First-principles data

Formula & System & Functional & Remark & Result \\
\hline
θ-Al$_2$O$_3$ & vacancy-vacancy pair (VAl–VO), charge +2, spin 3/2, on the Al site with 4 O at a mean 1.77 Å and the O site with 3 Al at a mean 1.83 Å, about Cs symmetry, nucleus: Al with 6 O at 1.85 to 1.93 Å, part of the defect, 3.52 Å from the atom with the most spin & PBEsol on HSE06 geometries & the ground state is unsure & ²⁷Al quadrupolar coupling constant -6.76 MHz; integrated spin magnetization in the atom's Voronoi volume -0.011 electrons \\
AlN & N-site vacancy (VN), charge 0, spin 1/2, about Cs symmetry, nucleus: Al with 3 N at 1.89 to 1.93 Å, 3.12 Å from the atom with the most spin, mean of 3 alike & HSE & - & ²⁷Al quadrupolar coupling constant 7.20 MHz; electric field gradient asymmetry parameter 0.36; integrated spin magnetization in the atom's Voronoi volume 0.154 electrons; s contribution to the site's PAW-sphere spin magnetisation 0.018 electrons; local p-channel spin population (PAW-sphere projection) 0.029 electrons; d-orbital spin population in the atom's PAW sphere 0.009 electrons \\